* K$_{2}$PO$_{2}$N (Cmcm, no. 63): r2SCAN shifted to the HSE06 gap n (E ∥ a, λ = 589 nm) 1.62, index of refraction along b at a wavelength of 589 nm 1.64, c-axis refractive index at 589 nm 1.69
* MnAs$_{2}$S$_{4}$ (C2/m, no. 12): r2SCAN+rVV10 shifted to the HSE06 gap n(589 nm, E ⊥ ab) 3.23, index of refraction along b at a wavelength of 589 nm 3.63, n (E ∥ a, λ = 589 nm) 3.61
* SrAg$_{2}$Br$_{4}$ (C2/m, no. 12): r2SCAN+rVV10 shifted to the HSE06 gap refractive index at 589 nm nearly normal to the bc plane 1.92, refractive index (589 nm, 3° from c) 1.96, index of refraction along b at a wavelength of 589 nm 1.99
* C16H13Br4N (P-1): r2SCAN+rVV10 shifted to the HSE06 gap 589 nm refractive index along an indicatrix axis inclined at 37° to a 1.60, real part of the refractive index at 589 nm with the electric field 31° off the b axis 1.98, refractive index (589 nm, 38° from c) 2.27